Task: estimate the SevenNet-l3i5 (machine-learned potential) result for substitutional Hf on the Y site in MgSn9Y2 (space group P4/mmm, #123) (substitution level 1/4).
Answer: ΔE_sub 1.67 eV

Task: estimate the LDA result for substitutional Se on the S site (site 2 of 3) in Ba2S8Sn3 (space group C2/m, #12) (substitution level 1/16) (remark: doubtful: it includes the strain energy of another functional's geometry).
Answer: ΔE_sub 0.31 eV